Crystal, Symmetry, Method, Net magnetic moment [μB/atom]
InGaTe3 (indium gallium telluride), "Cc, No. 9", DFT-HSE06, 0.00
In3LiP2S2, "P-4m2, No. 115", DFT-r2SCAN, 0.00